Calculations on ZnSc2SnO6 (R3) with MACE-MPA-0 (machine-learned potential) yield a Voigt–Reuss–Hill shear modulus of 59.80 GPa, an isotropic Young's modulus in the Voigt–Reuss–Hill (VRH) scheme of 157.4 GPa, an elastic stiffness constant C11 of 252.0 GPa, an elastic stiffness constant C12 of 123.8 GPa, an elastic stiffness constant C13 of 85.74 GPa and an elastic stiffness constant C33 of 207.1 GPa.
With r2SCAN meta-GGA, we obtain for SrCa4MgSe6 (C2/m) (remark: doubtful) an effective mass of electrons of 0.41 mₑ.
With MACE-MPA-0 (machine-learned potential), we obtain for Ni5AgIn9 (P31m) a B0 of 83 GPa.
With r2SCAN+D3(BJ), we obtain for Zr2VS4Te2 (Cm) (+1.5% shear strain between [010] and [001]) an electronic DOS in a window of about ±0.2 eV centered on the Fermi energy of 0.398 states/eV per atom, a spin polarization near the Fermi level of 70.76 %, a maximum local spin moment of 1.535 μB, an elastic strain energy of 0.465 meV per atom and a stress in shear of 0.403 GPa.
With DFT (PBEsol), we obtain for B5P2AsSb2 (R3m) a V/N of 14 Å³/atom.
With PET-OMat-S (machine-learned potential), we obtain for Fe3RhSi4 (R3) a Voigt–Reuss–Hill shear modulus of 112.4 GPa, an isotropic Young's modulus in the Voigt–Reuss–Hill (VRH) scheme of 283.5 GPa, an elastic stiffness constant C11 of 348.1 GPa, an elastic stiffness constant C12 of 120.2 GPa, an elastic stiffness constant C13 of 113.3 GPa and an elastic stiffness constant C33 of 393.7 GPa.
With MACE-MPA-0 (machine-learned potential), we obtain for Cd2SnS3 (C2/m) (Immm order) a V/N of 22 Å³/atom.
Calculations on Co5Pd4Ni (P3m1) with OFR2 (remark: doubtful: it includes the strain energy of another functional's geometry) yield an E_form of 0.1 eV atom⁻¹.
With PET-OMat-S (machine-learned potential), we obtain for CaLaGaGe (Amm2) (on the lattice of CaLaGaSi) a B0 of 55 GPa.
Calculations on SrMg2Hg6 (Immm) (+1.2% biaxial strain parallel to (001)) with r2SCAN meta-GGA yield an electronic DOS in a window of about ±0.2 eV centered on the Fermi energy of 0.327 states/eV per atom, an elastic strain energy of 1.259 meV per atom and an average in-plane normal stress (+ tensile, − compressive) of 0.629 GPa.
With PBEsol+DMFT, we obtain for NbFe3 (Pm-3m) (lattice fixed to that of VFe3) a calculated Eg of 0.0 eV.
Calculations on W3Ta7 (C2/m) with BEEF-vdW yield an electronic DOS in a window of about ±0.2 eV centered on the Fermi energy of 1.004 states/eV per atom.
With DFT (PBEsol), we obtain for TaFeAs (P-62m) an E_form of -0.4 eV atom⁻¹.
With r2SCAN meta-GGA, we obtain for In6AlGaSb8 (Amm2) a V/N of 34 Å³/atom.
With r2SCAN meta-GGA, we obtain for In2Ga3As2Sb3 (R3m) (+1.6% biaxial strain in the (0001) plane) a cell length a of 4.400 angstrom, a c-axis length of 52.80 angstrom, a crystal density of 5.367 g/cm³, a ⟨dNN⟩ of 2.624 angstrom, a shortest In–X distance (X in the first shell) of 2.655 angstrom and a longest In bond length in the first coordination shell of 2.825 angstrom.
Calculations on C6H18Cr2N12 (R-3) (at 4 GPa) with r2SCAN+rVV10 (remark: without LO-TO splitting) yield a highest phonon wavenumber at q = 0 (without LO–TO splitting) of 3523 1/cm.